Computed values

Crystal, Symmetry, Case, Method, Result
NiAs-type nickel(II) telluride, -, "(112̄0)-oriented surface, 7.9 Å thick film", DFT-LDA, surface formation energy 0.74 J/m²
Cs2AgBiI4Br2, I4/mmm, -, GGA-PBEsol, enthalpy of formation -1.11 eV per atom